| crystal | symmetry | case | method | remark | E − E(R3 order, 50% unlike pairs) [meV atom⁻¹] |
|---|---|---|---|---|---|
| ordered In₁.₅Al₀.₅O₃ | R3̄, #148 | R3 atomic arrangement with 12% mixed pairs | DFT-LDA | doubtful: it includes the strain energy of another functional's geometry | 25.97 |